Computed values

| Crystal | Case | Functional | Remark | Result |
|---|---|---|---|---|
| gaseous In(iPr)3 | name: triisopropylindium | ωB97X-D3(BJ) | - | ZPE correction 7.598 eV |
| gaseous LaCl3(OMe2) | name: trichloro(dimethyl ether)lanthanum | ωB97X-D3(BJ) | - | ZPE correction 2.310 eV |
| gaseous Ge(CF3) | name: (trifluoromethyl)germanium | ωB97X-D3(BJ) | - | ZPE correction 0.353 eV; lowest harmonic frequency 135 cm-1; largest harmonic wavenumber 1186 cm-1 |
| gaseous B(OiPr)2 | name: diisopropoxoboron | ωB97X-D3(BJ) | - | ZPE correction 5.490 eV |
| gaseous W(CO)5(PH3) | name: pentacarbonyl(phosphine)tungsten | ωB97X-D3(BJ) | - | ZPE correction 1.898 eV |
| gaseous Ga(allyl)2 | name: bis(allyl)gallium | ωB97X-D3(BJ) | - | ZPE correction 3.801 eV |
| gaseous NH⁻ | doublet, anion of: imidogen | ωB97X-D3(BJ) | - | ZPE correction 0.200 eV; ω_e 3227 cm-1 |
| gaseous AlMe(OEt)⁺ | singlet, cation of: ethoxo(methyl)aluminium | ωB97X-D3(BJ) | - | ZPE correction 2.926 eV |
| gaseous AsFCl2 | name: dichlorofluoroarsine | ωB97X-D3(BJ) | - | ZPE correction 0.136 eV |
| gaseous Se(NH2)2⁻ | doublet, anion of: diamidoselenium | ωB97X-D3(BJ) | the ion is at best metastable | ZPE correction 1.336 eV; lowest harmonic frequency 166 cm-1; largest harmonic wavenumber 3564 cm-1 |
| gaseous W(PH3) | name: (phosphine)tungsten | ωB97X-D3(BJ) | a ground state's spin is unsure; the neutral has a lower form | ZPE correction 0.730 eV; lowest harmonic frequency 292 cm-1; largest harmonic wavenumber 2468 cm-1 |
| gaseous MgHCl⁻ | doublet, anion of: chlorohydridomagnesium | ωB97X-D3(BJ) | - | ZPE correction 0.132 eV |
| gaseous OsF3⁻ | quintet, anion of: osmium trifluoride | ωB97X-D3(BJ) | - | ZPE correction 0.131 eV |
| gaseous NiI | name: nickel monoiodide | ωB97X-D3(BJ) | - | ZPE correction 0.017 eV; ω_e 277 cm-1 |
| gaseous ZnMeCl⁻ | doublet, anion of: chloro(methyl)zinc | ωB97X-D3(BJ) | - | ZPE correction 0.949 eV; lowest harmonic frequency 47 cm-1; largest harmonic wavenumber 3112 cm-1 |
| gaseous Ti(GeH3)Cl3 | name: trichloro(germyl)titanium | ωB97X-D3(BJ) | - | ZPE correction 0.758 eV; lowest harmonic frequency 70 cm-1; largest harmonic wavenumber 2190 cm-1 |
| gaseous BF(OH2) | name: aquafluoroboron | ωB97X-D3(BJ) | the neutral has a lower form | ZPE correction 0.716 eV; lowest harmonic frequency 69 cm-1; largest harmonic wavenumber 3938 cm-1 |
| gaseous VOBr2⁺ | singlet, cation of: dibromooxovanadium | ωB97X-D3(BJ) | - | ZPE correction 0.162 eV |
| gaseous Ir(CO)(NH3)⁺ | triplet, cation of: ammine(carbonyl)iridium | ωB97X-D3(BJ) | - | ZPE correction 1.305 eV; lowest harmonic frequency 90 cm-1; largest harmonic wavenumber 3552 cm-1 |
| gaseous CFCl2I⁻ | doublet, anion of: dichlorofluoroiodomethane | ωB97X-D3(BJ) | - | ZPE correction 0.232 eV; lowest harmonic frequency 70 cm-1; largest harmonic wavenumber 1057 cm-1 |
| gaseous PtCl2 | name: platinum dichloride | ωB97X-D3(BJ) | - | ZPE correction 0.062 eV |
| gaseous Sc(OMe)3 | name: trimethoxoscandium | ωB97X-D3(BJ) | - | ZPE correction 3.381 eV |
| gaseous GeF2 | name: difluorogermylene | ωB97X-D3(BJ) | - | ZPE correction 0.101 eV |
| gaseous Hf(O)H⁺ | triplet, rearranged, cation of: hydridooxohafnium | ωB97X-D3(BJ) | - | ZPE correction 0.344 eV |